Crystal; Symmetry; System; Theory; Remark; net magnetic moment μ [Bohr magnetons per atom]; measured
B2CdCr2O7; Pmn2_1; -; PBE+U; -; 0.50; -
Mo2S8VW; P-6m2; lattice fixed to that of TaWMo2S8; PBE+D3(BJ); -; 0.07; -
Fe2Mn3O8Ti; C2/m; -; r²SCAN; -; 0.21; Mn1.5FeTi0.5O4 (alloy, Fd-3m): saturation moment per atom = 0.243 μB
N2VZr; Imm2; -; GGA-PBE; -; 0.17; -
AgCo4Rh; P-6; biaxially strained by +1.5% in the (10-10) plane; GGA-PBEsol; -; 1.32; -
Ta3V7Si6; P-62m; -; GGA-PBE; -; 0.00; -
Ce3Tl; Pm-3m; -; GGA-PBEsol; -; 0.58; -
CrTaO4; Cmcm; -; GGA-PBE; -; 0.50; -
Co3GeRuSi3; R3; biaxially strained by +1.5% in the (0001) plane; r²SCAN; -; 0.17; -
AlLa2MnO6; P4/mmm; under 8 GPa pressure; r²SCAN; doubtful; 0.40; -
Co8MoNb2Ta; P3m1; -; GGA-PBEsol; -; 0.23; -
Cd3MnTe4; Pmm2; biaxially strained by +4.5% in the (001) plane; GGA-PBE; -; 0.00; -
Co3Fe4Mn; Im-3m; -; r2SCAN+rVV10; -; 2.41; -
Mn2O4Zn; Imma; biaxially strained by +0.5% in the (001) plane; GGA-PBE; -; 0.29; -
ilmenite-type MnGeO3; R-3; +2.4% biaxial strain in the (0001) plane; r2SCAN+rVV10; -; 0.00; -
V3Ge; P63/mmc; -; rSCAN; -; 0.27; -